Computed values

At the RPBE//rev-vdW-DF2 level, NH3* → NH2* + H* on the Mo/Si-terminated (110) surface of tetragonal MoSi2 (remark: not checked against measurements) shows an energy of reaction with all species adsorbed separately of 0.26 eV.